Simulation summary

| formula | system | method | remark | smallest-magnitude principal value of the ⁹¹Zr hyperfine tensor [MHz] | ⁹¹Zr hyperfine interaction tensor eigenvalue of second-largest magnitude [MHz] | A(⁹¹Zr) principal value (largest in magnitude) [MHz] |
|---|---|---|---|---|---|---|
| m-zirconium(IV) oxide | defect pair of an O-site vacancy and Ta replacing Zr (V_O–Ta_Zr), charge 0, spin 1/2, on the O site with 4 Zr at a mean 2.21 Å, about C1 symmetry, nucleus: Zr with 7 O at 2.04 to 2.27 Å, 3.58 Å from the atom with the most spin | HSE06 | hardly checked against measurements for such a metal; the isotropic part is numerically unsure by about 3 MHz; the isotropic part lacks core polarization | -4.72 | -5.75 | -6.40 |